[r2SCAN+rVV10] α-cristobalite SiO2(101) with an F coverage of 4.9 nm⁻², etch step (*O)SiF3 + F(g) → *O• + SiF4(g) (F• breaking the last Si-O back bond, from the Si side; once the site has reacted with 2 HF), simulation cell with a 1.63 nm² cross-section parallel to the surface (remark: this method missed its lab check on barriers; a barrierless path may exist; semilocal DFT tends to lower or remove radicals' barriers): intrinsic activation energy (relative to the adsorbed reactant) = 0.27 eV, relative energy of the transition state, with the separated reactants as zero = 0.03 eV, reverse activation energy from the adsorbed products = 1.17 eV, largest cumulative energy rise from any state to a later one on the reaction and desorption pathway = 0.41 eV